DFT results

Calculations on YSnVS5 in Pbam, #55 with r²SCAN+rVV10 yield a net magnetization of 0.0 μ_B/atom.
Calculations on VCr2As3 in P63/mcm, #193 with DFT-r2SCAN yield a net magnetization of 0.0 μ_B/atom.
With r²SCAN+rVV10, we obtain for Ag2TaXeF11 in C2/c, #15 a net magnetization of 0.0 μ_B/atom.
Calculations on Sr2Lu2O5 in P2/c, #13 with DFT-r2SCAN yield a net magnetization of 0.0 μ_B/atom.
With r²SCAN+rVV10, we obtain for GaCrMoTe4 in R3m, #160 (remark: the magnetic order is undecided) a net magnetization of 0.5 μ_B/atom.
With DFT-r2SCAN, we obtain for CaY2Ag2O5 in R-3m a net magnetization of 0.0 μ_B/atom.
With r²SCAN+rVV10, we obtain for Bi2S5 in P-1, #2 a net magnetization of 0.0 μ_B/atom.
Calculations on NaCrP2S6 in Fdd2 with DFT-r2SCAN yield a net magnetization of 0.3 μ_B/atom.
Calculations on CuPtO2 in Cmme, #67 with r²SCAN+U yield a net magnetization of 0.0 μ_B/atom.
With DFT-r2SCAN, we obtain for MgFe2Ni3Sb3 in P3m1 a net magnetization of 0.0 μ_B/atom.
With DFT-r2SCAN, we obtain for ThZr3Pt4 in Pmc21, #26 a net magnetization of 0.0 μ_B/atom.
With r²SCAN+U, we obtain for BaNi2TiO6 in P1, #1 (remark: the magnetic order is undecided) a net magnetization of 0.0 μ_B/atom.
Calculations on W2MoO7 in P-1, #2 with r²SCAN+U+rVV10 yield a net magnetization of 0.4 μ_B/atom.
Calculations on Cu2Co3O5 in P3m1, #156 with DFT-r2SCAN yield a net magnetization of 0.0 μ_B/atom.
With DFT-r2SCAN, we obtain for MoMn3C2 in P-3m1, #164 a net magnetization of 1.4 μ_B/atom.
With r²SCAN+rVV10, we obtain for Na2NbSe3 in P-31m, #162 (remark: the magnetic order is undecided) a net magnetization of 0.2 μ_B/atom.
Calculations on BiCrBPTe6 in R-3, #148 with r²SCAN+rVV10 yield a net magnetization of 0.3 μ_B/atom.
With DFT-r2SCAN, we obtain for MnCo2As in I-4m2 a net magnetization of 1.8 μ_B/atom.
Calculations on Hf3S5 in I41/a, #88 with r²SCAN+rVV10 yield a net magnetization of 0.0 μ_B/atom.
With DFT-r2SCAN, we obtain for Ag3InGeO5 in P4/nmm, #129 a net magnetization of 0.0 μ_B/atom.
Calculations on MnTi2Te4 in P-3m1, #164 with r²SCAN+rVV10 (remark: the magnetic order is undecided) yield a net magnetization of 0.4 μ_B/atom.
With DFT-r2SCAN, we obtain for NaAuHfO3 in P21/m, #11 a net magnetization of 0.0 μ_B/atom.
Calculations on HfZr2O6 in Pbca, #61 with DFT-r2SCAN yield a net magnetization of 0.0 μ_B/atom.
Calculations on Sc2S9 in C2/c with r²SCAN+rVV10 yield a net magnetization of 0.0 μ_B/atom.